CoLi2Br2Cl2 (Cmmm, orthorhombic), bands: r2scan
functional: constrained RPA (on r2SCAN's bands without spin)
on-site Coulomb repulsion U in the frontier d bands from constrained RPA: 4.8 eV
Hund's exchange JH of the frontier d bands from constrained RPA: 0.54 eV
correlation strength U/W of the frontier d bands from constrained RPA: 2.15
ratio of the intersite electron-transfer energy cost to the hopping-induced orbital broadening: 7.01

ThNa2GeSe4 (P2/m, monoclinic)
functional: r2SCAN+rVV10
magnetic moment per atom: 0.00 Bohr magnetons per atom

NaV3B2O12C2 (P-1, triclinic)
functional: r²SCAN
magnetic moment per atom: 0.30 Bohr magnetons per atom

SiPNCl6 (P1, triclinic)
functional: r2SCAN+D4
average volume per atom: 26.6 Å^3/atom